First-principles data

Q: What does r2SCAN meta-GGA give for Zr5Rh (C2/m)?
A: The elastic constant C44 is 43.0 GPa, the elastic constant C55 is 46.8 GPa, the elastic constant C66 is 41.1 GPa, the elastic constant C15 is -4.3 GPa, the elastic constant C25 is -9.2 GPa and the elastic constant C35 is 16.9 GPa.

Task: estimate the r²SCAN+rVV10 result for Sn2TaSe6 (C2/m, No. 12).
Answer: elastic constant C46 14.8 GPa

Q: What does r2SCAN meta-GGA give for V4SiAs2 (I4/mcm, No. 140)?
A: The elastic constant C11 is 209 GPa, the elastic constant C12 is 70.7 GPa, the elastic constant C13 is 35.6 GPa, the elastic constant C33 is 294 GPa, the elastic constant C44 is 90.1 GPa and the elastic constant C66 is 99.3 GPa.

Task: estimate the r2SCAN meta-GGA result for Hf2Zn3Ga3 (Pmmm).
Answer: elastic constant C11 218 GPa, elastic constant C12 67.0 GPa, elastic constant C13 71.5 GPa, elastic constant C22 213 GPa, elastic constant C23 67.4 GPa and elastic constant C33 222 GPa

Q: What does r²SCAN+U give for AgTi(SO4)2 (C2/m)?
A: The elastic constant C44 is 26.5 GPa, the elastic constant C55 is 11.9 GPa, the elastic constant C66 is 25.5 GPa, the elastic constant C15 is 18.7 GPa, the elastic constant C25 is 18.7 GPa and the elastic constant C35 is 11.0 GPa.

Q: What does r2SCAN meta-GGA give for ScZnSi (Pnma, No. 62)?
A: The elastic constant C44 is 76.9 GPa, the elastic constant C55 is 67.0 GPa and the elastic constant C66 is 77.4 GPa.

Q: What does r2SCAN meta-GGA give for Ca2La (Cmcm, No. 63)?
A: The elastic constant C44 is 9.5 GPa, the elastic constant C55 is 10.6 GPa and the elastic constant C66 is 10.1 GPa.

Q: What does r²SCAN+U give for KBaFeO3 (Cmce)?
A: The elastic constant C11 is 107 GPa, the elastic constant C12 is 33.7 GPa, the elastic constant C13 is 35.2 GPa, the elastic constant C22 is 94.5 GPa, the elastic constant C23 is 41.2 GPa and the elastic constant C33 is 104 GPa.

Task: estimate the r2SCAN meta-GGA result for BiMgO(AsO4) (P-1, No. 2).
Answer: elastic constant C44 40.8 GPa, elastic constant C55 48.5 GPa, elastic constant C66 38.2 GPa, elastic constant C14 5.1 GPa, elastic constant C15 -2.5 GPa and elastic constant C16 11.4 GPa

Task: estimate the r2SCAN meta-GGA result for TiTaWMo (F-43m, No. 216).
Answer: elastic constant C11 305 GPa, elastic constant C12 174 GPa and elastic constant C44 48.1 GPa

Q: What does r2SCAN meta-GGA give for Rh3Zn2In2 (C2/m, No. 12)?
A: The elastic constant C46 is 12.2 GPa.

Q: What does r²SCAN+rVV10 give for BaCaZnSe3 (Cmcm, No. 63)?
A: The elastic constant C44 is 0.3 GPa, the elastic constant C55 is 28.2 GPa and the elastic constant C66 is 36.1 GPa.

Q: What does r2SCAN meta-GGA give for KNaS2O7 (P-1, No. 2)?
A: The elastic constant C11 is 64.6 GPa, the elastic constant C12 is 17.9 GPa, the elastic constant C13 is 12.2 GPa, the elastic constant C22 is 52.4 GPa, the elastic constant C23 is 12.7 GPa and the elastic constant C33 is 48.3 GPa.

Task: estimate the r2SCAN meta-GGA result for Bi2Si2O7 (C2/m, No. 12) (remark: elastically unstable).
Answer: elastic constant C46 42.5 GPa

Task: estimate the r²SCAN+U result for Zn3Fe2Al4O12 (C2/m).
Answer: elastic constant C44 118 GPa, elastic constant C55 100 GPa, elastic constant C66 76.3 GPa, elastic constant C15 -10.3 GPa, elastic constant C25 -20.4 GPa and elastic constant C35 39.9 GPa

Q: What does r²SCAN+rVV10 give for Ag2GeF8 (C2/m, No. 12)?
A: The elastic constant C44 is 3.7 GPa, the elastic constant C55 is 5.6 GPa, the elastic constant C66 is 6.5 GPa, the elastic constant C15 is -5.9 GPa, the elastic constant C25 is -4.1 GPa and the elastic constant C35 is -12.4 GPa.